DFT results

| formula | case | theory | remark | result |
|---|---|---|---|---|
| gaseous GaH(OH2) | name: aquahydridogallium | ωB97M-V//ωB97X-D3(BJ) | not checked against measurements | vertical ionization energy 7.70 eV; adiabatic ionization energy 7.38 eV; adiabatic electron affinity (the anion is in loosely held pieces) 0.21 eV; anion vertical detachment energy (the anion is in loosely held pieces) 0.47 eV |
| B3 AlAs | Si on the Al site next to a missing Al atom, at the lowest point of the migration energy curve | hybrid DFT (HSE06) | not checked against measurements | relaxation volume (charge -2, Fermi level at the valence band top) -16.0 Å³; relaxation volume (charge -2, Fermi level at the conduction band bottom) -9.2 Å³ |
| a single Au adatom on Si(100)-(2×1), with one H on each dimer atom | - | r2SCAN+rVV10 | this method missed its lab check on barriers; a lower route may have been missed; it has partly or wholly broken a bond of the surface | hopping diffusion barrier in the second easiest direction 1.099 eV |
| amorphous In-Ga oxide (In:Ga = 1:2) | In atom (neighbours O at 2.05, 2.12, 2.13, 2.13 and 2.32 Å; nearest metal In at 3.35 Å; 3.89 Å from the defect) at an O vacancy holding one H (charge 0; as H on metal; the missing O was bonded to 3 In and 1 Ga; nearest metals Ga at 1.8 Å, In at 2.2 Å, In at 2.4 Å, In at 2.8 Å and Ga at 3.0 Å) | DFT (r2SCAN) | not checked against measurements; a learned potential made the glass; this method's Ga and In couplings were 30 to 70% too small in two measured radicals; the isotropic part lacks core polarization; this form is never the stable one in HSE06 | isotropic ¹¹⁵In hyperfine coupling 83.0 MHz; principal ¹¹⁵In hyperfine value (smallest in size) 80.9 MHz; principal ¹¹⁵In hyperfine value (middle in size) 81.1 MHz; principal ¹¹⁵In hyperfine value (largest in size) 87.1 MHz |